Simulation summary

Task: estimate the DFT-PBEsol result for BaReF6 (R-3).
Answer: stiffness matrix element C44 11.41 GPa, largest local magnetic moment (spin contribution) 1.704 μB, Poisson's ratio νH in the Hill approximation 0.043, vL (polycrystal) 1.939 km/s, transverse wave speed cT in a polycrystalline solid 1.340 km/s and Debye temperature (elastic) 153.2 K

Q: What does rev-vdW-DF2 give for Nb₂Hf (P-6m2, No. 187)?
A: The stiffness matrix element C44 is -3.83 GPa.

Q: What does PET-OMat-S (machine-learned potential) give for V₂HfTa₃C₆ (P4mm, No. 99)?
A: The stiffness matrix element C44 is 147.4 GPa, the Poisson's ratio νH in the Hill approximation is 0.239, the vL (polycrystal) is 6.741 km/s, the transverse wave speed cT in a polycrystalline solid is 3.947 km/s and the Debye temperature (elastic) is 589.2 K.

Task: estimate the PET-MAD-S 1.6 (machine-learned potential) result for MgZn₃Sc₄ (R-3m, No. 166).
Answer: stiffness matrix element C44 36.23 GPa, Poisson's ratio νH in the Hill approximation 0.246, vL (polycrystal) 5.315 km/s, transverse wave speed cT in a polycrystalline solid 3.084 km/s and Debye temperature (elastic) 377.9 K

Task: estimate the SevenNet-0 (machine-learned potential) result for Al₂Zn₂Y (I4/mmm, No. 139).
Answer: stiffness matrix element C44 23.38 GPa, Poisson's ratio νH in the Hill approximation 0.387, vL (polycrystal) 4.696 km/s, transverse wave speed cT in a polycrystalline solid 2.014 km/s and Debye temperature (elastic) 255.9 K

Task: estimate the PET-OMat-S (machine-learned potential) result for AuPt₂Sc₃ (P4/mmm, No. 123).
Answer: stiffness matrix element C44 49.23 GPa, Poisson's ratio νH in the Hill approximation 0.353, vL (polycrystal) 4.015 km/s, transverse wave speed cT in a polycrystalline solid 1.912 km/s and Debye temperature (elastic) 241.4 K

Q: What does PET-OMAD-S (machine-learned potential) give for HfNbCN (P4/mmm)?
A: The stiffness matrix element C44 is 108.0 GPa, the Poisson's ratio νH in the Hill approximation is 0.250, the vL (polycrystal) is 6.525 km/s, the transverse wave speed cT in a polycrystalline solid is 3.768 km/s and the Debye temperature (elastic) is 555.8 K.

Task: estimate the PET-MAD-S 1.6 (machine-learned potential) result for IrNaTe₂ (R3m, No. 160).
Answer: stiffness matrix element C44 5.26 GPa and Poisson's ratio νH in the Hill approximation 0.368

Q: What does PET-MAD-S 1.6 (machine-learned potential) give for Cd2GeSe4 (I-4)?
A: The stiffness matrix element C44 is 21.47 GPa, the Poisson's ratio νH in the Hill approximation is 0.284, the vL (polycrystal) is 3.237 km/s, the transverse wave speed cT in a polycrystalline solid is 1.778 km/s and the Debye temperature (elastic) is 196.3 K.

Q: What does DFT-PBEsol give for Al₃Rh (Pm-3m, No. 221)?
A: The stiffness matrix element C44 is 53.01 GPa, the Poisson's ratio νH in the Hill approximation is 0.341, the vL (polycrystal) is 6.367 km/s, the transverse wave speed cT in a polycrystalline solid is 3.127 km/s and the Debye temperature (elastic) is 431.9 K.

Task: estimate the PET-OMat-S (machine-learned potential) result for Ga₂Sc₂La (I4/mmm, No. 139).
Answer: stiffness matrix element C44 40.20 GPa, Poisson's ratio νH in the Hill approximation 0.274, vL (polycrystal) 4.564 km/s, transverse wave speed cT in a polycrystalline solid 2.548 km/s and Debye temperature (elastic) 291.4 K

Task: estimate the DFT-PBEsol result for BaB₂C₂ (I4/mcm, No. 140).
Answer: stiffness matrix element C44 55.88 GPa, Poisson's ratio νH in the Hill approximation 0.230, vL (polycrystal) 7.125 km/s, transverse wave speed cT in a polycrystalline solid 4.220 km/s and Debye temperature (elastic) 592.2 K